Simulation summary

r²SCAN on r²SCAN+rVV10 geometries gives a surface S atom (bonded to H, and to 2 O of the adsorbate; 0.9 Å above the adsorbate-free surface's top heavy atom) beside reacted O3 (split into HO2 (with H from the slab, on S) and HOS (with SH from the slab, on Zn)) on zinc-blende ZnS(110) surface with one H<sub>2</sub>S for every top-layer Zn, a third of them dissociated into SH and H (at a coverage of 0.82/nm²) (remark: the surface is metastable, as it has a lower form; other products may be lower; less sure, as electrons probably drifted into a level that the hole pulls down) a Bader charge of S with the core hole (hole charge included) of 1.28 e.

r2SCAN gives the S–B complex (SN–BAl) in 2H-aluminium nitride (charge +1, atom: S with 1 B at 2.06 Å and 3 Al at 2.23 to 2.26 Å, part of the defect) a S Bader charge q (ground state) of -1.57 e.

r2SCAN gives the S–Mg complex (SP–MgIn) in zinc-blende indium monophosphide (F-43m) (charge 0, atom: S with 1 Mg at 2.53 Å and 3 In at 2.62 Å, part of the defect) a S Bader charge q (ground state) of -1.03 e.

r2SCAN gives the H–S complex (H<sub>i</sub>–S<sub>P</sub>) in 3C-gallium monophosphide (charge 0, atom: S with 3 Ga at 2.37 Å, part of the defect) a S Bader charge q (ground state) of -0.86 e.

r²SCAN on r²SCAN+rVV10 geometries gives an S atom (bonded to O of the surface; accepting an H bond from O) of adsorbed atomic S on α-quartz SiO<sub>2</sub>(0001) with a geminal silanol density of 9.7 nm⁻² (at a coverage of 0.70/nm²) (remark: at best metastable, as a reacted form is lower) a ground-state q<sub>Bader</sub>(S) of -0.12 e, a Bader charge of S with the core hole (hole charge included) of 0.34 e and an adsorbate Bader electron gain in the core-hole state (overstates charge transfer) of 0.54.

r²SCAN on r²SCAN+rVV10 geometries gives an S atom (bonded to 2 Si and 2 Ti of the surface) of adsorbed atomic S on clean (001) face of TiSi<sub>2</sub> in the C54 structure (at a coverage of 0.64/nm²) (remark: the thin slab distorts; the surface is metastable, as it has a lower form) a ground-state q<sub>Bader</sub>(S) of -1.35 e, a Bader charge of S with the core hole (hole charge included) of -0.93 e and an adsorbate Bader electron gain in the core-hole state (overstates charge transfer) of 0.57.

r2SCAN gives the Ta–O complex (TaMo–OS) in 2H-moly disulfide (P6<sub>3</sub>/mmc) (polytype 2H, measured unit-cell dimensions, charge q = -1) a QTAIM charge of a single S atom 2.4 Å away from the defect centre of -0.71 e, a Mo Bader charge (mean of 2 atoms, 2.4 Å from defect centre) of 1.35 e, a S Bader charge (mean of 2 atoms, 2.7 Å from defect centre) of -0.73 e, a S Bader charge (mean of 2 atoms, 3.2 Å from defect centre) of -0.73 e, a Mo Bader charge (mean of 2 atoms, 3.4 Å from defect centre) of 1.23 e and a S Bader charge (mean of 2 atoms, 3.4 Å from defect centre) of -0.65 e.

r2SCAN predicts that an excess sulfur atom in a-Ti<sub>35</sub>Si<sub>22</sub>N<sub>43</sub> (in one cell, at the highest saddle of the easiest endless path, with nearby atoms Ti 2.26, Ti 2.28, Ti 2.33, Ti 2.33, N 2.38, Ti 2.38 Å away) (remark: a learned potential made the glass) has an AIM charge of S of -1.08 e, a S partial volume (approx.) of 14.6 Å3, a change in the cell's magnetic moment on adding S of -2.04 Bohr magnetons and a Δr<sub>max</sub> over all host atoms (found for N) of 0.86 Å.

r2SCAN gives S at an interstitial site (S<sub>i</sub>) in RuO<sub>2</sub> (ruthenia) (P4<sub>2</sub>/mnm) (lowest-energy S interstitial, CN = 3 O, off-lattice displacement of host Ru) (remark: run without spin, though r2SCAN would give the crystal moments) a partial charge on sulfur from Bader analysis of 2.72 e and a QTAIM atomic basin volume of S of 6.0 Å3.

r²SCAN on r²SCAN+rVV10 geometries gives an S atom (in a molecule with no bond to the surface; bonded to H and C) of intact adsorbed PhSH on Ru(0001) with 1 ML of H in fcc sites (at a coverage of 0.99/nm²) a ground-state q<sub>Bader</sub>(S) of 0.12 e.

r²SCAN on r²SCAN+rVV10 geometries predicts that an S atom (bonded to C, and to Ti of the surface) of intact adsorbed COS on clean (100) surface of TiN (at a coverage of 0.86/nm²) has a ground-state q<sub>Bader</sub>(S) of -0.27 e, a Bader charge of S with the core hole (hole charge included) of -0.27 e and an adsorbate Bader electron gain in the core-hole state (overstates charge transfer) of 0.75.

r2SCAN gives Lu on Hf's site next to S on O's site in monoclinic HfO2 (P21/c) (charge +1, on the O site with 3 Hf at 2.04 to 2.14 Å, atom: S with 1 O at 1.72 Å, 3 Hf at 2.51 to 2.67 Å and 1 Lu at 2.69 Å, part of the defect) a S Bader charge q (ground state) of -0.15 e.